r²SCAN+rVV10 gives polar orthorhombic (Pca21) HfO2 with Ti on 6.25% of the cation sites ((001) film at +2% biaxial strain, one quasi-random Hf30Ti2O64 cell) a mean Hf charge state from Bader partitioning, positive for electron loss of 2.73 e. r²SCAN+rVV10 predicts that antipolar orthorhombic (Pbca) Hf0.5Zr0.5O2 with Se on 1.56% of the anion sites (stress-free, one quasi-random Hf16Zr16O63Se cell) has a mean Hf charge state from Bader partitioning, positive for electron loss of 2.71 e, a mean Zr charge state from Bader partitioning, positive for electron loss of 2.68 e, a mean O charge state from Bader partitioning, positive for electron loss of -1.35 e and a mean Se charge state from Bader partitioning, positive for electron loss of -1.02 e.